Within HSE06-D3(BJ)//r²SCAN+rVV10, the reaction Sb2(g) → Sb2* (adsorption of a growth species) on clean AlAs(001)-c(4×4)β (simulation box cross-sectional area: 1.28 nm2) (remark: a bond of the slab itself opens; includes a rearrangement of the surface; its k-points omit Γ, so the gap may be too wide) is found to have a theoretical Eg (slab + adsorbed molecule) of 1.40 eV, an E_HOMO − E_vac of the slab with the molecule adsorbed of -4.86 eV and a LUMO of the slab with the adsorbed molecule vs. vacuum of -3.46 eV.

the reactant complex of the gas-phase addition Nb((CH3)3CN)(N(CH3)2)3 + BCl3 → Nb(BCl2NC(CH3)3)(N(CH3)2)3Cl (2S+1 = 1) was studied in ωB97M-V//ωB97X-D3(BJ) (remark: not checked against measurements), where its relative enthalpy at 298 K (vs. separated reactants) equals -184.6 kJ/mol.

Within rev-vdW-DF2, the reaction TaH3Cp2(g) + Si2H6(g) → TaSi2(s) + 2 CpH(g) + 7/2 H2(g) (remark: this method missed its lab check, putting depositions too far uphill) is found to have a reaction energy from total electronic energies of -0.78 eV, a thermodynamic driving force as ΔG of reaction at 200 °C, each gas at 1 bar of -2.88 eV, a thermodynamic driving force as ΔG of reaction at 300 °C, each gas at 1 bar of -3.30 eV and a thermodynamic driving force as ΔG of reaction at 400 °C, each gas at 1 bar of -3.72 eV.

Interstitial Sn diffusion in MgO (path: the lowest for long-range travel, charge +4) was studied in r2SCAN (remark: not checked against measurements), where its minimum eigenvalue of ΔPij = Pij(saddle) − ⟨Pij(ground state)⟩, averaged over orientations, P being the elastic dipole tensor (positive for expansion) equals -13.9 eV, its ΔP2 (ΔP1 ≤ ΔP2 ≤ ΔP3), principal values of the saddle-point elastic dipole minus the orientation-averaged ground-state dipole, positive = expansive equals 17.0 eV and its largest eigenvalue of ΔPij = Pij(saddle) − ⟨Pij(ground state)⟩ averaged over orientations (positive for lattice expansion) equals 25.9 eV.